Computed values

Formula	Space group	Theory	Remark	Result
1:2 ordered perovskite barium calcium tantalate	-	r2SCAN meta-GGA	doubtful: it includes the strain energy of another functional's geometry	formation energy -3.3 eV per atom
BaCdAsF	P4/nmm	HSE06@PBE	-	theoretical electronic band gap 1.6 eV